amorphous InGaZnO4 of low density (5.24 g/cm³), In atom (bonded to 6 O; to 7 O without the defect; 2.93 Å from the defect) at an O vacancy holding two H (charge +2; as one H on metal and a hydroxyl; the missing O was bonded to 2 In and 2 Zn; nearest metals In at 2.0 Å, In at 2.2 Å, Zn at 2.2 Å, Zn at 2.3 Å and Ga at 3.4 Å) / DFT (r2SCAN) (remark: such values missed their lab check, which had only other elements; a learned potential made the glass; the sign means little, as η is near 1) / ¹¹⁵In quadrupole coupling C_Q (eQV_zz/h): 170 MHz / electric-field-gradient (EFG) asymmetry η: 0.97